Simulation summary

With r2SCAN, we obtain for Ru2Al3 (I4/mmm) a mean Bader charge of Ru of -2.96 e and a mean Bader charge of Al of 1.97 e.